First-principles data

In9MgLa2 (P-3m1), +1.5% equibiaxial strain in (0001) by PET-OMat-S (machine-learned potential) -> volume 27 Å3/atom
MoNb5C3B3 (P3m1) by PET-MAD-S 1.6 (machine-learned potential) (remark: without LO-TO splitting) -> highest-frequency Γ mode without LO–TO splitting 652 cm⁻¹
Mg2GeZnO4 (Amm2), on the lattice of Mg2CdZnO4 by HSE -> calculated Eg^dir 2.860 eV
Sc2Ge2Te5 (P-3m1), -1% biaxial strain in the (11-20) plane by r²SCAN+rVV10 (remark: doubtful) -> directionally averaged hole effective mass (harmonic mean) 0.495 m_0
4H hexagonal Ag, initialized in the P63/mmc phase by MACE-MPA-0 (machine-learned potential) -> energy per atom referenced to the R-3m structure -0.31 meV/atom
Cu2Co3 (C2/m), +1.6% equibiaxial strain in (100) by GGA-PBE -> magnetic moment per atom 1.0 Bohr magnetons per atom
Zr2Pb3O7 (I4/mmm), under an applied pressure of 12 GPa by r²SCAN -> cell length a 4.061 Å, c 20.55 Å, density 8.977 g/cm3, average nearest-neighbor distance 2.148 Å, minimum first-shell distance around Zr 2.031 Å, longest Zr bond length in the first coordination shell 2.091 Å
InSc4N5 (Immm) by r²SCAN -> cell length a 3.219 Å, unit cell dimension b 4.544 Å, c 16.03 Å, density 5.167 g/cm3, average nearest-neighbor distance 2.243 Å, minimum first-shell distance around N 2.220 Å
rock-salt ZrN (Fm-3m) by GGA-PBE -> heat of formation -1.8 eV per atom [experiment: formation enthalpy = -87 kcal/mol (298 K)]
PtCo (R-3m), under an applied pressure of 4 GPa by GGA-PBEsol -> density 16.42 g/cm3, average nearest-neighbor distance 2.607 Å, minimum pair distance r_min around Pt sites 2.607 Å [experiment: PtCo (P4/mmm) at ambient pressure: density = 15.5 g/cm³ (permanent magnet grade)]
ScTaO4 (Cmc21), +3% uniaxial strain along [010] by r²SCAN -> cell length a 3.687 Å, unit cell dimension b 16.11 Å, c 5.191 Å, density 6.245 g/cm3, average nearest-neighbor distance 1.953 Å, minimum first-shell distance around Sc 2.065 Å
In5Sb4As (R3m) by PET-MAD-S 1.6 (machine-learned potential) -> G_Hill 21.70 GPa, Hill-averaged Young's modulus 56.21 GPa, elastic constant C11 79.07 GPa, elastic constant C12 30.51 GPa, elastic constant C13 26.70 GPa, elastic constant C33 85.87 GPa
MoNb2N3 (P-6m2), [1-100] axis strained uniaxially by -3% by GGA-PBE -> density of states within about 0.4 eV of the Fermi energy 0.363 states/eV per atom
AlGa2In2N5 (Imm2), +2% equibiaxial strain in (001) by GFN1-xTB (tight binding) -> volume 14 Å3/atom
WNbSe4 (C2/m) by PBE+D3(BJ) -> cell length a 25.85 Å, unit cell dimension b 3.352 Å, c 5.803 Å, density 8.031 g/cm3, average nearest-neighbor distance 2.547 Å, lattice parameter β (conventional cell) 102.9 °
Sb2TeSe (R-3m) by optB88-vdW (remark: doubtful: it relaxed to a cell whose proportions differ from the given one's by over 8%) -> heat of formation 0.0 eV per atom
HfSiC2 (P3m1) by MACE-MPA-0 (machine-learned potential) (remark: doubtful: it relaxed to a cell whose proportions differ from the given one's by over 8%) -> volume 13 Å3/atom
w-BN (P63mc), +1.5% biaxial strain in the (10-10) plane by GGA-PBEsol -> lowest zone-centre optic mode frequency (negative when imaginary) 464.6 cm⁻¹, ε∞ (isotropic average) 4.669, n_avg (long-wavelength limit, mean over directions) 2.161 [experiment: unstrained BN (cubic, F-43m): electronic permittivity = 4.5 (300 K); unstrained BN (phase not stated): refractive index = 2.1 (long-wavelength electronic limit)]
ZrTi3Si4 (Pm) by MACE-MPA-0 (machine-learned potential) -> lowest zone-centre optic mode frequency (negative when imaginary) 129.1 cm⁻¹
LiSbCr4O8 (Imm2) by SevenNet-0 (machine-learned potential) (remark: doubtful) -> B0 134 GPa
Bi2PbTe4, sheet by r²SCAN -> CBM depth below vacuum 4.3 eV
CrTi2N3 (P-3m1) by SCAN -> density of states within about 0.2 eV of the Fermi energy 0.360 states/eV per atom, spin polarization P close to the Fermi level -0.82 %, maximum local spin moment 2.623 Bohr magnetons
Hf3TaTi2N6 (C2/m), -1.5% biaxial strain in the (001) plane by GGA-PBEsol -> volume 10 Å3/atom
SnGeSiSe6 (P2) by SevenNet-0 (machine-learned potential) (remark: without LO-TO splitting) -> highest-frequency Γ mode without LO–TO splitting 472 cm⁻¹